Simulation summary

PBEsol run on PbSnMgSe3 (space group I4mm) finished: formation energy = -0.70 eV per atom
LDA run on Al5P2Sb3 (space group Imm2) (remark: doubtful: it includes the strain energy of another functional's geometry) finished: formation energy = -0.29 eV per atom
SevenNet-l3i5 (machine-learned potential) run on ZnTaNi2 (space group P4/mmm) finished: formation energy = -0.20 eV per atom
LAK run on Sn2SiSSe5 (space group P3m1) (remark: doubtful: it includes the strain energy of another functional's geometry) finished: formation energy = -0.25 eV per atom
vdW-DF-C09 run on ordered Mg0.25Cd0.75Te (space group Pc) (remark: doubtful: it includes the strain energy of another functional's geometry) finished: formation energy = -0.43 eV per atom
mBEEF run on Sn2Ge3SSe4 (space group R3m) (remark: doubtful: it includes the strain energy of another functional's geometry) finished: formation energy = -0.17 eV per atom
HSE06 run on Na4Ag2I5Cl (space group C2/m) finished: formation energy = -1.16 eV per atom
AM05 run on lanthanum ruthenium germanide (LaRuGe) (space group P4/nmm) finished: formation energy = -0.68 eV per atom
RPA@PBEsol run on manganese aluminum boride (Mn3Al2B2) (space group Cmmm), spins ferromagnetic (remark: doubtful: it includes the strain energy of another functional's geometry) finished: formation energy = -0.35 eV per atom
SevenNet-l3i5 (machine-learned potential) run on NaBe4Bi3 (space group R-3m) (remark: doubtful: it relaxed to a cell whose proportions differ from the given one's by over 8%) finished: formation energy = 0.41 eV per atom
HSE06+D3(BJ) run on 1T-WSe2 (remark: doubtful: it includes the strain energy of another functional's geometry) finished: formation energy = -0.29 eV per atom [measured: WSe2 (P63/mmc): formation enthalpy = -185.5 kJ/mol (powder, 298.15 K, fluorine combustion calorimetry)]
HSE06 run on calcium lutetium selenide (CaLu3Se4) (space group Cmmm) finished: formation energy = -1.83 eV per atom
r2SCAN-L run on HfCuSi (space group P63/mmc) finished: formation energy = -0.50 eV per atom
HSE06 run on Sb4SSe5 (space group C2/m) (remark: doubtful: it includes the strain energy of another functional's geometry) finished: formation energy = -0.18 eV per atom
r2SCAN+rVV10 run on Ni-Cu-Al compound NiCu3Al3 (space group R3m) (remark: doubtful: it includes the strain energy of another functional's geometry) finished: formation energy = -0.17 eV per atom
LDA run on Pb4GeTe5 (space group I4) (remark: doubtful: it includes the strain energy of another functional's geometry) finished: formation energy = -0.29 eV per atom
r2SCAN run on zirconium copper phosphide (Zr3CuP) (space group Cmcm) finished: formation energy = -0.67 eV per atom
LDA run on gallium aluminum nitride (Ga5AlN6) (space group Pmm2) (remark: doubtful: it includes the strain energy of another functional's geometry) finished: formation energy = -0.87 eV per atom
HSE06 run on strontium tantalum bromide (SrTaBr7) (space group P2_1/m) finished: formation energy = -1.43 eV per atom
PET-OMat-S (machine-learned potential) run on Pt-Au-Pd-Al compound PtAu3Pd3Al (space group C2/c) finished: formation energy = -0.31 eV per atom
rSCAN run on hafnium molybdenum sulfide (HfMo2S8) (space group C2/m) (remark: doubtful: it includes the strain energy of another functional's geometry) finished: formation energy = -0.63 eV per atom
PBEsol run on niobium nickel oxide (Nb3NiO8) (space group Cm) finished: formation energy = -2.32 eV per atom
r2SCAN run on MnZn2PN4 (space group Amm2) finished: formation energy = -0.51 eV per atom
revTPSS run on Hf-Mn-Fe compound Hf4MnFe3 (space group P4/mmm) (remark: doubtful: it includes the strain energy of another functional's geometry) finished: formation energy = -0.30 eV per atom
r2SCAN run on uranium rhodium silicide (URh2Si2) (space group P4/nmm) (remark: doubtful) finished: formation energy = -0.90 eV per atom
HSE06 run on W-Ir-Co compound WIr2Co (space group Ama2) (remark: doubtful) finished: formation energy = -0.30 eV per atom
r2SCAN+D3(BJ) run on Sn5SSe9 (space group P3m1) finished: formation energy = -0.45 eV per atom
LDA run on lutetium palladium zinc silicide (Lu2Pd3ZnSi4) (space group P-4m2) finished: formation energy = -0.79 eV per atom
LDA run on Ga2InSb3As6 (space group P3m1) (remark: doubtful: it includes the strain energy of another functional's geometry) finished: formation energy = 0.05 eV per atom
RPA@PBEsol run on Hf-Nb-Ag compound HfNbAg (space group I4mm) (remark: doubtful: it includes the strain energy of another functional's geometry) finished: formation energy = 0.09 eV per atom
r2SCAN+D3(BJ) run on V2Hf2S5Se3 (space group Pm) (remark: doubtful: it includes the strain energy of another functional's geometry) finished: formation energy = -1.32 eV per atom
RPA@PBEsol run on IrB2 (space group Pmmn) (remark: doubtful: it includes the strain energy of another functional's geometry) finished: formation energy = -0.06 eV per atom